Relaxed structures from a DFT study of these cases:
- the reaction Zn(tfac)* + Cl* + Htfac(g) → Zn(tfac)2* + HCl(g) (tfac = trifluoroacetylacetonate) at a top Zn atom (originally bonded to 4 Cl) on δ-ZnCl2(100)
- the reaction Zn(tfac)2* → Zn vacancy + Zn(tfac)2(g) (tfac = trifluoroacetylacetonate) at a top Zn atom (originally bonded to 4 Cl) on δ-ZnCl2(100)
- the reaction Zn* + 2 Cl* → Zn vacancy + ZnCl2(g) at a top Zn atom (originally bonded to 4 Cl) on δ-ZnCl2(100)
- the reaction Zn* + 2 Cl* + 2 Htfac(g) → Zn vacancy + Zn(tfac)2(g) + 2 HCl(g) (tfac = trifluoroacetylacetonate) at a top Zn atom (originally bonded to 4 Cl) on δ-ZnCl2(100)
- the vacancy left by removing a top Zn atom (originally bonded to 4 Cl) and 2 Cl on δ-ZnCl2(100)
- the etch reaction ZnCl2(s) + 2 Htfac(g) → Zn(tfac)2(g) + 2 HCl(g) (tfac = trifluoroacetylacetonate) of bulk ZnCl2 (Pna21)
- a top Zn atom (originally bonded to 4 Cl) carrying 1 tfac (the surface has 1 Cl fewer; tfac = trifluoroacetylacetonate) on δ-ZnCl2(100)
- a top Zn atom (originally bonded to 4 Cl) carrying 2 tfac (the surface has 2 Cl fewer; tfac = trifluoroacetylacetonate) on δ-ZnCl2(100)

They can include metastable forms and reference structures, such as a clean host or a free molecule. Learned potentials proposed many of the starting structures, and made any amorphous part.

A slab (C10Cl46F6H8O4Zn24), relaxed in r2SCAN+rVV10 with the first 25 atoms held:
98
Lattice="14.2558 0 0 6.3256 12.7756 0 0 0 30" pbc="T T F"
Cl 6.195 4.799 6
Cl 2.006 2.344 6.452
Cl 12.91 4.214 7.251
Cl 17.442 6.959 7.283
Cl 15.6 10.086 7.442
Zn 5.166 5.854 7.519
Cl 10.482 6.869 7.508
Cl 8.412 10.094 7.647
Cl 7.174 0.684 7.755
Zn 14.795 3.113 7.762
Cl 14.066 0.387 8.644
Zn 17.054 8.763 8.643
Zn 15.07 12.024 8.582
Zn 12.102 5.801 8.713
Zn 9.831 8.683 8.748
Cl 10.554 0.621 8.873
Cl 4.771 3.65 9.021
Cl 8.427 3.988 9.052
Cl 6.236 7.026 9.148
Cl 18.858 10.069 9.106
Zn 7.963 11.846 9.054
Zn 6.776 2.445 9.185
Cl 13.71 7.322 9.242
Cl 11.514 10.148 9.256
Cl 3.399 0.429 9.473
Zn 18.573 12.206 9.77
Cl 15.344 3.528 9.914
Zn 3.097 2.536 10.201
Zn 7.913 5.894 10.182
Zn 13.253 9.258 10.389
Cl 11.484 4.503 10.486
Cl 16.586 7.701 10.627
Cl 14.711 11.045 10.588
Cl 9.352 7.585 10.682
Cl 7.515 10.748 11.003
Cl 6.305 1.271 11.087
Cl 18.78 12.615 12.002
Cl 7.169 5.138 12.202
Cl 5.472 8.338 12.238
Cl 14.503 5.689 12.33
Cl 9.373 2.079 12.412
Cl 3.564 3.02 12.394
Zn 12.369 4.976 12.514
Zn 17.506 8.198 12.632
Cl 13.272 9.101 12.662
Cl 10.73 11.776 12.852
Zn 8.561 11.236 12.973
Zn 7.278 1.476 13.133
Cl 10.965 6.448 13.534
Cl 16.501 10.029 13.495
Cl 1.168 0.297 13.822
Cl 12.639 3.106 13.765
Cl 8.628 9.137 13.877
Zn 18.151 11.513 13.912
Zn 2.742 1.9 14.164
Cl 17.448 6.542 14.212
Zn 6.486 8.522 14.24
Zn 10.576 2.323 14.298
Cl 13.63 12.356 14.309
Zn 7.663 4.804 14.404
Zn 15.396 5.578 14.405
Zn 12.368 8.011 14.393
Cl 6.337 2.964 14.607
Zn 11.379 11.888 15.089
Cl 5.443 10.358 15.169
Cl 10.995 0.346 15.34
Cl 15.798 3.54 15.347
O 4.046 1.087 15.422
Cl 9.533 4.015 15.481
Cl 6.789 6.626 15.51
O 11.712 9.422 15.587
Cl 13.971 6.885 15.651
O 9.525 11.307 15.853
H 9.796 7.699 16.221
C 3.718 1.28 16.679
H 4.091 3.384 16.667
H 11.326 6.938 16.658
C 11.297 9.081 16.763
C 10.639 7.749 16.917
C 9.052 11.833 16.882
O 12.181 11.947 16.907
F 7.992 9.724 17.239
C 4.203 2.525 17.328
C 2.982 0.342 17.384
H 5.277 2.392 17.503
C 8.119 10.953 17.743
F 6.901 11.502 17.837
H 10.276 7.585 17.929
C 11.452 9.893 17.889
C 11.96 11.191 17.883
H 3.713 2.708 18.281
H 2.64 0.585 18.38
H 11.181 9.469 18.843
F 8.602 10.836 18.998
C 12.326 11.83 19.236
F 5.52 0.306 19.32
F 13.659 11.899 19.351
F 11.856 11.145 20.288

A slab (C10Cl46F6H8O4Zn24), relaxed in r2SCAN+rVV10 with the first 25 atoms held:
98
Lattice="14.2558 0 0 6.3256 12.7756 0 0 0 30" pbc="T T F"
Cl 6.195 4.799 6
Cl 2.006 2.344 6.452
Cl 12.91 4.214 7.251
Cl 17.442 6.959 7.283
Cl 15.6 10.086 7.442
Zn 5.166 5.854 7.519
Cl 10.482 6.869 7.508
Cl 8.412 10.094 7.647
Cl 7.174 0.684 7.755
Zn 14.795 3.113 7.762
Cl 14.066 0.387 8.644
Zn 17.054 8.763 8.643
Zn 15.07 12.024 8.582
Zn 12.102 5.801 8.713
Zn 9.831 8.683 8.748
Cl 10.554 0.621 8.873
Cl 4.771 3.65 9.021
Cl 8.427 3.988 9.052
Cl 6.236 7.026 9.148
Cl 18.858 10.069 9.106
Zn 7.963 11.846 9.054
Zn 6.776 2.445 9.185
Cl 13.71 7.322 9.242
Cl 11.514 10.148 9.256
Cl 3.399 0.429 9.473
Zn 18.566 12.199 9.741
Cl 15.275 3.488 9.908
Zn 3.075 2.557 10.145
Zn 7.881 5.87 10.216
Zn 13.247 9.24 10.422
Cl 11.507 4.548 10.528
Cl 16.66 7.653 10.621
Cl 14.713 11.017 10.582
Cl 9.318 7.574 10.697
Cl 6.243 1.291 11.088
Cl 7.7 10.808 11.072
Cl 18.581 12.608 11.967
Cl 6.989 5.086 12.172
Cl 5.6 8.462 12.242
Cl 3.436 3.333 12.258
Cl 9.303 2.223 12.392
Cl 14.597 5.605 12.36
Zn 12.414 5.027 12.554
Zn 17.634 8.155 12.596
Cl 13.326 8.985 12.696
Zn 7.238 1.492 13.132
Zn 8.446 11.646 13.059
Cl 3.978 0.107 13.544
Cl 16.553 9.931 13.49
Cl 0.72 0.598 13.599
Cl 11.062 6.518 13.598
Zn 2.564 1.932 13.814
Cl 12.604 3.176 13.852
Zn 18.101 11.517 13.921
Cl 13.894 12.169 13.864
Cl 8.674 9.645 14.15
Cl 3.331 6.493 14.165
Zn 6.591 8.709 14.248
Zn 10.516 2.398 14.28
Zn 7.516 4.751 14.369
Zn 15.583 5.409 14.388
Zn 12.646 7.882 14.565
Cl 6.23 2.849 14.651
Cl 5.381 10.412 15.246
Cl 10.945 0.396 15.281
Cl 1.912 3.449 15.405
Cl 9.412 4.058 15.447
Cl 6.902 6.74 15.404
Cl 14.08 6.526 15.724
O 11.956 9.285 15.72
Zn 13.375 11.377 15.963
H 9.957 7.359 16.057
H 16.713 8.435 16.105
O 14.585 9.91 16.318
O 11.591 12.041 16.306
F 8.5 12.465 16.481
C 11.021 9.117 16.59
C 10.563 7.728 16.891
C 10.628 11.531 16.922
H 11.419 7.056 16.993
C 16.478 8.762 17.118
C 15.622 9.988 17.056
C 10.377 10.19 17.208
O 14.231 12.619 17.242
F 3.663 1.016 17.323
C 9.54 12.54 17.343
H 15.911 7.954 17.585
H 17.397 8.929 17.674
H 9.958 7.683 17.793
C 16.006 11.117 17.801
C 15.306 12.316 17.829
H 9.541 9.966 17.854
F 9.642 1.811 17.952
H 16.921 11.055 18.369
F 9.063 12.279 18.569
C 9.533 0.693 18.684
F 10.74 0.433 19.209
F 8.696 0.954 19.702

A slab (C10Cl46F6H8O4Zn24), relaxed in r2SCAN+rVV10 with the first 25 atoms held:
98
Lattice="14.2558 0 0 6.3256 12.7756 0 0 0 30" pbc="T T F"
Cl 6.195 4.799 6
Cl 2.006 2.344 6.452
Cl 12.91 4.214 7.251
Cl 17.442 6.959 7.283
Cl 15.6 10.086 7.442
Zn 5.166 5.854 7.519
Cl 10.482 6.869 7.508
Cl 8.412 10.094 7.647
Cl 7.174 0.684 7.755
Zn 14.795 3.113 7.762
Cl 14.066 0.387 8.644
Zn 17.054 8.763 8.643
Zn 15.07 12.024 8.582
Zn 12.102 5.801 8.713
Zn 9.831 8.683 8.748
Cl 10.554 0.621 8.873
Cl 4.771 3.65 9.021
Cl 8.427 3.988 9.052
Cl 6.236 7.026 9.148
Cl 18.858 10.069 9.106
Zn 7.963 11.846 9.054
Zn 6.776 2.445 9.185
Cl 13.71 7.322 9.242
Cl 11.514 10.148 9.256
Cl 3.399 0.429 9.473
Zn 18.566 12.199 9.746
Cl 15.276 3.494 9.907
Zn 3.073 2.557 10.147
Zn 7.884 5.873 10.212
Zn 13.252 9.243 10.409
Cl 11.51 4.542 10.525
Cl 16.656 7.671 10.631
Cl 14.718 11.018 10.584
Cl 9.322 7.572 10.698
Cl 6.235 1.285 11.08
Cl 7.704 10.808 11.076
Cl 18.577 12.572 11.983
Cl 7.002 5.08 12.173
Cl 3.426 3.322 12.262
Cl 5.589 8.478 12.26
Cl 9.3 2.2 12.367
Cl 14.599 5.615 12.371
Zn 12.427 5.016 12.547
Zn 17.62 8.152 12.621
Cl 13.255 9.004 12.676
Zn 7.231 1.495 13.116
Zn 8.453 11.634 13.067
Cl 3.981 0.105 13.524
Cl 16.516 9.907 13.531
Cl 11.051 6.471 13.612
Cl 0.719 0.567 13.652
Zn 2.553 1.924 13.825
Cl 12.614 3.149 13.832
Cl 13.846 12.161 13.848
Zn 18.088 11.471 13.935
Cl 3.369 6.464 14.148
Zn 10.531 2.365 14.237
Cl 8.67 9.645 14.177
Zn 6.585 8.706 14.266
Zn 7.521 4.747 14.369
Zn 15.602 5.446 14.405
Zn 12.62 7.872 14.537
Cl 6.232 2.846 14.645
Cl 10.923 0.376 15.28
Cl 5.374 10.402 15.27
Cl 1.89 3.456 15.401
Cl 9.415 4.001 15.445
Cl 6.934 6.73 15.411
Cl 14.13 6.624 15.71
O 11.911 9.268 15.687
Zn 13.338 11.602 15.993
H 9.994 7.283 16.149
O 11.509 12.045 16.383
F 2.471 0.128 16.556
C 11.048 9.068 16.611
O 14.442 10.147 16.632
F 16.673 8.516 16.672
C 10.65 7.664 16.938
H 11.53 7.018 16.974
C 10.603 11.469 17.039
O 7.87 0.217 17.094
C 10.404 10.117 17.284
C 15.399 10.355 17.448
C 9.557 12.46 17.581
C 8.872 0.018 17.833
C 16.164 9.067 17.784
H 9.37 2.083 17.886
H 10.116 7.601 17.884
H 9.614 9.849 17.968
C 15.806 11.531 18.045
F 3.816 0.747 18.138
F 15.335 8.171 18.345
C 9.427 1.215 18.542
F 8.732 11.919 18.487
F 17.18 9.263 18.638
H 16.66 11.49 18.702
H 10.448 1.059 18.883
H 8.798 1.425 19.412
